DFT results

- C54 titanium disilicide (space group Fddd, orthorhombic), vacancy-mediated vanadium diffusion on the Ti sublattice, path: the lowest for long-range travel along one line: RPBE (remark: a rival form or path lies close; not checked against measurements) lowest principal value of the saddle's elastic dipole less the ground state's orientation average (positive if it expands the crystal) 3.3 eV, middle principal value of the saddle's elastic dipole less the ground state's orientation average (positive if it expands the crystal) 9.1 eV, highest principal value of the saddle's elastic dipole less the ground state's orientation average (positive if it expands the crystal) 16.6 eV
- 4H-carborundum, Va_{Si}-mediated B_{Si} diffusion, path: the lowest for long-range travel within one plane, charge -2: r²SCAN (remark: a rival form or path lies close; the pair may not be bound; the supercell may bias an open shell's anisotropy; not checked against measurements) lowest principal value of the saddle's elastic dipole less the ground state's orientation average (positive if it expands the crystal) -11.3 eV, middle principal value of the saddle's elastic dipole less the ground state's orientation average (positive if it expands the crystal) -0.5 eV, highest principal value of the saddle's elastic dipole less the ground state's orientation average (positive if it expands the crystal) 10.4 eV
- alpha-aluminium oxide (space group R3̄c, rhombohedral), diffusion of interstitial In, path: the lowest for long-range travel, charge +3: r²SCAN (remark: not checked against measurements) lowest principal value of the saddle's elastic dipole less the ground state's orientation average (positive if it expands the crystal) -11.9 eV, middle principal value of the saddle's elastic dipole less the ground state's orientation average (positive if it expands the crystal) 0.6 eV, highest principal value of the saddle's elastic dipole less the ground state's orientation average (positive if it expands the crystal) 40.2 eV
- C (space group Fd-3m), Co migration by the interstitial mechanism, path: the lowest for long-range travel, charge +1: r²SCAN (remark: a rival form or path lies close; this method missed its lab check) lowest principal value of the saddle's elastic dipole less the ground state's orientation average (positive if it expands the crystal) -17.1 eV, middle principal value of the saddle's elastic dipole less the ground state's orientation average (positive if it expands the crystal) 12.8 eV, highest principal value of the saddle's elastic dipole less the ground state's orientation average (positive if it expands the crystal) 14.2 eV
- ruthenium metal (Ru), diffusion of interstitial N, path: the lowest for long-range travel along one line: r²SCAN (remark: a rival form or path lies close; the same calculation in PBEsol missed its lab check) lowest principal value of the saddle's elastic dipole less the ground state's orientation average (positive if it expands the crystal) -7.0 eV, middle principal value of the saddle's elastic dipole less the ground state's orientation average (positive if it expands the crystal) 9.5 eV, highest principal value of the saddle's elastic dipole less the ground state's orientation average (positive if it expands the crystal) 9.5 eV
- elemental silicon (Si), Va_{Si}-mediated B_{Si} diffusion, path: the lowest for long-range travel, charge -1: r²SCAN (remark: a rival form or path lies close; this method missed its lab check) lowest principal value of the saddle's elastic dipole less the ground state's orientation average (positive if it expands the crystal) -19.8 eV, middle principal value of the saddle's elastic dipole less the ground state's orientation average (positive if it expands the crystal) -4.2 eV, highest principal value of the saddle's elastic dipole less the ground state's orientation average (positive if it expands the crystal) 5.9 eV
- gallium(III) nitride (GaN), diffusion of interstitial Cl, path: the lowest for long-range travel within one plane, charge -1: GGA-PBEsol (remark: a rival form or path lies close; not checked against measurements) lowest principal value of the saddle's elastic dipole less the ground state's orientation average (positive if it expands the crystal) 1.2 eV, middle principal value of the saddle's elastic dipole less the ground state's orientation average (positive if it expands the crystal) 6.5 eV, highest principal value of the saddle's elastic dipole less the ground state's orientation average (positive if it expands the crystal) 9.6 eV
- zircon-type hafnium orthosilicate, diffusion of interstitial F, path: the lowest for long-range travel along one line, charge +1: GGA-PBEsol (remark: a rival form or path lies close; not checked against measurements) lowest principal value of the saddle's elastic dipole less the ground state's orientation average (positive if it expands the crystal) -12.8 eV, middle principal value of the saddle's elastic dipole less the ground state's orientation average (positive if it expands the crystal) -5.7 eV, highest principal value of the saddle's elastic dipole less the ground state's orientation average (positive if it expands the crystal) -3.0 eV